Computed values

Ti6N2O (P-31m), neutral N vacancy, 27-atom cell
functional: PBEsol+DMFT
maximum dynamically screened moment of a d shell in the paramagnetic state: 0.108 μ_B
largest instantaneous d-shell magnetic moment: 1.592 μ_B

CdZnO₂(010) (Cmc2₁), 6.3 Å thick
functional: HSE06
electron affinity: 4.5 eV

Mg₃ZrIr₄ (P4/mmm), neutral zirconium on the magnesium site (site 1 of 3), supercell size: 32 atoms
functional: HSE06
near-Fermi-level density of states (DOS, window half-width ≈ 0.4 eV): 0.268 states/eV per atom

HfGeO₄(100) (P4̄2₁m), 11.6 Å thick
functional: MACE-MPA-0 (machine-learned potential)
E_surf: 0.9 J/m²

RbKMgH₄ (I4mm), neutral rubidium on the potassium site, relative to the pure elements, supercell of 63 atoms
functional: LDA
remark: doubtful: it includes the strain energy of another functional's geometry
E_form: 0.0 eV

Pb2CdSe3 (P-3m1), (10-10) surface, 10.9 Å film
functional: HSE06
calculated VBM–CBM gap: 1.4 eV

Ge₈SeS₃Te₄, 2D slab
functional: HSE06
remark: doubtful
electron affinity: 3.4 eV

LiDySe₂(112̄0) (R3̄m), 4.0 Å thick
functional: EV93
net spin moment: 1.2 μ_B/atom

In2Al2NP3 (P3m1), neutral In vacancy (next to 3 N and 1 P), 32-atom cell
functional: rMS-RPBEl
remark: doubtful: the moment doesn't fit the electron count, so bands are partly filled on this k-mesh
net spin magnetic moment per cell: 1.465 μ_B
highest spin magnetic moment among all atomic sites: 0.461 μ_B

ZrRuNiIn(110) (F4̄3m), 9.0 Å thick
functional: PBEsol
work function Φ: 4.1 eV

MoPt(101) (P4/mmm), 4.5 Å thick
functional: HSE06
remark: doubtful
near-Fermi-level density of states (DOS, window half-width ≈ 0.2 eV): 0.861 states/eV per atom

NbWTe₄ (Cm), 2D slab, 2L
functional: r2SCAN+D3(BJ)
average nearest-neighbor distance ⟨dNN⟩: 2.733 Å
distance between the outermost atomic planes: 10.73 Å
average interlayer spacing: 6.934 Å